1. monoclinic SiSe₂ (No. 14), (100) face: r²SCAN+rVV10 E_surf 0.12 J/m2
2. hexagonal Ni₃LaGe₂ (No. 194), (101̄3) face, spin polarisation off: r²SCAN E_surf 1.49 J/m2
3. HfTiGe4 (Amm2), (102) surface: r²SCAN E_surf 1.06 J/m2
4. monoclinic Ta₂P₄O₁₅ (No. 4), (111) face: r²SCAN E_surf 0.87 J/m2
5. löllingite (FeAs₂), (101) face, spin polarisation off: r²SCAN E_surf 1.39 J/m2
6. monoclinic Cs₂SiB₄O₉ (No. 5), (001) face: r²SCAN E_surf 0.75 J/m2
7. rhombohedral Mg₂Cu₃SbO₆ (No. 167), (101̄0) face: r²SCAN E_surf 1.22 J/m2
8. monoclinic Zn₂Si₂SbP₃ (No. 5), (101̄) face: r²SCAN E_surf 0.83 J/m2
9. trigonal Bi₄GeSe₇ (No. 164), (101̄4) face: r²SCAN+rVV10 E_surf 0.44 J/m2
10. cubic NiO (No. 225), (100) face: r²SCAN+rVV10 E_surf 1.41 J/m2
11. tetragonal HgLi₂SiSe₄ (No. 121), (001) face: r²SCAN E_surf 0.39 J/m2
12. cubic Sn₄Cu₃SrO₁₂ (No. 204), (100) face: r²SCAN E_surf 2.50 J/m2